Simulation summary

Compound  Symmetry  Case  Functional  Average Mössbauer isomer shift (IS) referenced to NpAl2 [mm/s]
Rb2ScNp3O12  C2/m  237Np Mössbauer spectrum  r2SCAN  -69
K3Np2O7  No. 2  237Np Mössbauer spectrum  r2SCAN  -47
CeNp3O8  No. 65  237Np Mössbauer spectrum  r2SCAN  -5
Np3O7F  Cmmm  237Np Mössbauer spectrum  r2SCAN  -34
UNp2HfN4  P2/m  237Np Mössbauer spectrum  r2SCAN  1
U2Np3O10  P-1  237Np Mössbauer spectrum  r2SCAN  -1
Rb2InNp3O12  C2/m  237Np Mössbauer spectrum  r2SCAN  -68
Cs4LaNp3O12  No. 139  237Np Mössbauer spectrum  r2SCAN  -48